rock-salt ZrN (space group No. 225) | DFT-PBEsol | formation energy per atom -1.93 eV/atom; vs observed: formation enthalpy = -355.6 kJ/mol, or -1.843 eV/atom